1. AuRh2La2 [No. 127]: r²SCAN average Bader charge of La 1.42 e, average Bader charge of Rh -0.96 e, average Bader charge of Au -0.91 e
2. Bi2S3O12 [No. 148]: r²SCAN average Bader charge of Bi 2.24 e, average Bader charge of S 4.10 e, average Bader charge of O -1.40 e
3. BiLa4Te2Se [No. 10]: r2SCAN+rVV10 average Bader charge of La 1.52 e, average Bader charge of Bi -1.64 e, average Bader charge of Te -1.44 e, average Bader charge of Se -1.56 e
4. InBa2SbO [No. 11]: r2SCAN+rVV10 average Bader charge of Ba 1.36 e, average Bader charge of In 0.09 e, average Bader charge of Sb -1.42 e, average Bader charge of O -1.39 e